Calculated properties

zinc blende GaAs in F-43m, Si–vacancy complex (Si_{As}–V_{Ga}), net spin 0 μB at charge 0 and 1 μB at charge -1 | DD-r2SCAN (remark: it has rearranged away from the named sites; the same atoms are lower as another defect; one charge is never the lowest (negative U)) | total mass-weighted distortion ΔQ (0/-1) 11.98 amu^½ Å | largest atomic displacement between the 0 and -1 charge states 1.67 Å
Mg-doped polar orthorhombic (Pca2_1) ZrO2 with Mg on 3.12% of cation sites, compensating vacancies on 1.56% and uncompensated vacancies on 1.56% of the O sites, stress-free, one quasi-random Zr31MgO62 cell, uniform polarization reversal with the polar and spacer layers swapping roles | r2SCAN+rVV10 (remark: not checked against measurements) | polarization switching barrier 39.9 meV per formula unit | total energy change on polarization reversal with the dopant configuration frozen 24.5 meV per formula unit | ferroelectric polarization Ps along c, half of the total reversal 2P_s 50.6 μC cm⁻²
ordered Hf0.5Zr0.5O2 in Pc, Al–Ta complex (Al_{Hf}–Ta_{Hf}), polar orthorhombic phase, Hf and Zr in alternate (001) planes, charge +1, spin 1/2, about C1 symmetry, nucleus: Al with 6 O at 1.91 to 1.98 Å, part of the defect, 1.95 Å from the atom with the most spin | r2SCAN on HSE06 geometries | ²⁷Al quadrupolar coupling constant 3.10 MHz | Voronoi atomic spin population ρ -0.009 electrons
reaction Ru(acac)2(CO)2* → Ru(acac)2(CO)* + CO* on Al-terminated RuAl(100) precovered with 11.2 H per nm², 1.61 nm² cell, acac: acetylacetonate | RPBE//rev-vdW-DF2 (remark: it binds differently on the clean surface) | transition-state destabilisation relative to the clean surface, both energies referenced to the gas (positive = less stable) -1.44 eV
N vacancy near the Si3N4/Al0.25Ga0.75N interface, polar faces of Al0.25Ga0.75N, 1.8 Å into the amorphous Si3N4 from interface 2, the N face, (000-1), of Al0.25Ga0.75N against Si3N4, total charge +2, reaction: H in the N vacancy → the vacancy + H on a nearby anion | hybrid DFT (HSE06) (remark: one path at one site in one model; not checked against measurements) | forward energy barrier 3.13 eV | reverse reaction barrier 1.35 eV | reaction energy (negative = exothermic) 1.77 eV
a-InGaO (In:Ga = 1:5), In atom (bonded to 5 O at 2.13 to 2.20 Å), defect-free, quenched sample 8 | r2SCAN with semicore states (remark: such values missed their lab check, which had only other elements; a learned potential made the glass) | ¹¹⁵In nuclear quadrupole coupling constant (C_Q) 260 MHz
V_Si near the interface of SiO2 on a strain-relaxed Si0.5Ge0.5(001) substrate, 1.8 Å into the Si0.5Ge0.5 from interface 2, at a site bonded to 1 Ge + 1 O + 2 Si | HISS (remark: one site in one model; not converged with the cell's size; the same calculation in HSE06 missed its lab check) | 0/-1 CTL relative to the Si0.5Ge0.5 VBM 0.41 eV | -1/-2 CTL relative to the Si0.5Ge0.5 VBM 1.03 eV
Ta(N(CH3)2)5·CH3OH reactant complex preceding gas-phase protolysis to Ta(N(CH3)2)4(CH3O) + HN(CH3)2, singlet | PBE0-D3(BJ)//ωB97X-D3(BJ) (remark: not checked against measurements) | 298 K enthalpy referenced to the isolated reactants -24.1 kJ mol⁻¹
rs-Al0.75Sc0.25N with 4.17 cation% Ca and 4.17 cation% Si, stress-free, one quasi-random Al32Sc12Si2Ca2N48 cell | r2SCAN+rVV10 (remark: this method missed its lab check) | ΔE relative to wurtzite 201.8 meV per formula unit
InGaZnO4 (indium gallium zinc oxide) in P2/m, Zn–vacancy complex (Zn_{Ga}–V_{Ga}), with its cations ordered, net spin 3 μB at charge +1 and 2 μB at charge 0, in a metastable form at charge +1 | DD-r2SCAN + one-dimensional multiphonon theory with HSE06 coupling (remark: the same atoms are lower as another defect; from an extrapolated curve; such values missed their lab check badly, and real capture can be far faster) | σp (direct multiphonon, 300 K, q = 0) 1.4e-14 cm²
F penetration into CoAl(110) (Al/Co termination), the most weakly bound atom of an adsorbed layer of 10.3 F atoms/nm² (7 per cell), with the others left on the surface, from its most stable site on the surface to that 2.15 to 4.3 Å deep | r2SCAN+rVV10 + harmonic transition-state theory on rescaled rev-vdW-DF2 geometries and vibrations (remark: not checked against measurements; the slab may have a lower magnetic state; magnetic, but relaxed without spin; metastable, as a structure with another adatom moved lies lower; the saddle leads to a state with another adatom moved) | log10 of the rate coefficient in 1/s at 200 °C -34.3 | log10 of the rate coefficient in 1/s at 300 °C -26.1 | log10 of the rate coefficient in 1/s at 400 °C -20.4
interstitial H near the interface of HfO2/SiO2 on Si(110), 0.6 Å into the Si from interface 1, the upper (110) face of Si against SiO2, bonded to 1 Si at charge +1, bonded to 1 Si at charge -1 | HISS (remark: one site in one model; its depth differs with its charge; the same calculation in HSE06 missed its lab check) | effective U for charge state 0 -0.76 eV